Simulation summary

Crystal; Space group; System; Method; Remark; Result
Hf2ZrS2Se4; P3m1; neutral sulfur vacancy (next to 3 Zr), cell size N_atoms = 36; rev-vdW-DF2; doubtful: the moment doesn't fit the electron count, so bands are partly filled on this k-mesh; "total magnetic moment per cell 1.778 μ_B; largest single-site spin moment (m_max) 0.252 μ_B"
Al2GaP2As(010) surface; Imm2; t_film = 5.9 Å; HSE06@PBE; -; VBM depth below vacuum 5.9 eV
B2 PdCu; -; magnesium incorporated on the palladium sublattice, 12.5% Mg-doped; r2SCAN; -; "lattice constant a 2.987 angstrom; ⟨d⟩ from the doped site to its 8 NNs 2.615 angstrom; volume change per atom 0.671 %"
Sb4TeSe5; Cm; -; r2SCAN+rVV10; doubtful: it includes the strain energy of another functional's geometry; ΔH_mix relative to Sb2Te3 (R-3m) and Sb2Se3 (R-3m) -2.323 meV atom⁻¹
HfTi2C2(11-20) surface; R-3m; t_film = 4.7 Å; HSE06; -; average DOS within approximately ±0.2 eV of the Fermi level 0.536 states/eV per atom
TiIr2In; P4/mmm; (110) surface, 10.5 Å film; MACE-MPA-0 (machine-learned potential); -; specific surface energy 1.5 J m⁻²
Pd2P; Cmc21; -; rev-vdW-DF2; -; average DOS within approximately ±0.4 eV of the Fermi level 0.341 states/eV per atom
SrCaGe4O10; P1; -; DSH; -; median of the optical transition energies 13.39 eV
Nb2CrRuN2(110) surface; P4mm; t_film = 8.5 Å; BEEF-vdW; -; average DOS within approximately ±0.2 eV of the Fermi level 0.783 states/eV per atom
Ba2InPbP; P21/m; -; WC; -; average DOS within approximately ±0.2 eV of the Fermi level 0.172 states/eV per atom
VSnS3Te; P3m1; -; HSE06+D3(BJ); -; "average DOS within approximately ±0.4 eV of the Fermi level 0.164 states/eV per atom; electron spin polarization in an energy window around E_F 49.53 %; largest single-site spin moment (m_max) 1.701 μ_B"
HfZr2S6; R-3; sheet, 2 layers; N12-SX; -; VBM depth below vacuum 7.0 eV
SnSiGe2; Cm; neutral Sn-on-Si antisite (site 2 of 4), 32-atom cell, from the pure elements; LDA; doubtful: it includes the strain energy of another functional's geometry; defect formation enthalpy ΔH_f 0.0 eV
FrCuF3; I4/mcm; Au substituting for Cu, 1 in 6; PBEsol; -; "R(589 nm) 1.086 %; index of refraction n for 589 nm light 1.103; imaginary refractive index (589 nm) 0.195; index of refraction n for 193 nm light 1.759; imaginary refractive index (193 nm) 0.230"
MAX-phase Cr2GaN; -; aluminum incorporated on the chromium sublattice, 1/16 substitution; PBEsol; doubtful; "lattice constant a 2.875 angstrom; lattice parameter c 12.25 angstrom; ⟨d⟩ from the doped site to its 3 NNs 1.973 angstrom; volume change per atom 1.652 %"
Ir3RhIn4; I4/mmm; -; HSE06; -; average DOS within approximately ±0.4 eV of the Fermi level 0.358 states/eV per atom